{"compound": "an O vacancy with added 2 H near the interface of monoclinic HfO2(001) on amorphous SiO2", "system": "0.5 Å into the monoclinic HfO2 from interface 2", "method": "HSE06", "remark": "one site in one model; a metastable level; the passivant doesn't stay bonded at the defect; a nearby site is lower; a lower state of another sort isn't counted; includes a wider rearrangement of the stack; this method missed its lab check", "transition level above valence band of monoclinic HfO2 (+4/+3) [eV]": 2.81, "transition level above valence band of monoclinic HfO2 (+3/+2) [eV]": 1.54}